Simulation summary

Task: estimate the GW (G0W0 from HSE06) result for LiInTe2 (space group P-3m1) (-1.5% uniaxial strain along [11-20]).
Answer: calculated band gap 0.84 eV
Experiment gives unstrained LiInTe2 (chalcopyrite, I-42d) a band gap of 1.46 eV.